Computed values

Q: What does MACE-MPA-0 (machine-learned potential) give for a (010)-oriented surface of indium gallium aluminum phosphide (InGa₂AlP₄) (space group Cm) (5.9 Å slab)?
A: The surface energy is 0.68 J/m2.

Q: What does GGA-PBEsol give for a (10-10)-oriented surface of scandium gallium nitride (ScGaN₂) (space group R-3m) (4.5 Å slab)?
A: The electron affinity is 3.07 eV.

Q: What does SevenNet-0 (machine-learned potential) give for a (101)-oriented surface of dicobalt boride (space group I4/mcm) (6.5 Å slab)?
A: The surface energy is 2.27 J/m2.

Q: What does PET-OMAD-S (machine-learned potential) give for the (10-10) surface of Mg3Cd (space group P63/mmc) (10.9 Å film)?
A: The surface energy is 0.64 J/m2.

Q: What does MACE-MPA-0 (machine-learned potential) give for tin cadmium telluride (SnCdTe₂) (space group R-3m)?
A: The volume is 30.7 Å³/atom.

Task: estimate the PW91 result for a (100)-oriented surface of titanium cobalt nickel silicide (Ti₂CoNiSi₂) (space group Pmn2₁) (3.7 Å slab).
Answer: work function 4.27 eV

Q: What does GGA-PBE give for a (010)-oriented surface of intermetallic NiAgCu₄ (space group Cm) (7.4 Å slab)?
A: The surface energy is 1.39 J/m2.

Task: estimate the GGA-PBE result for V_Cu⁰ in intermetallic Co₂Cu (space group I4/mmm) (27-atom host supercell).
Answer: mean outward shift of the defect site's first shell of neighbours -0.018 Å and largest shift of a host atom 0.041 Å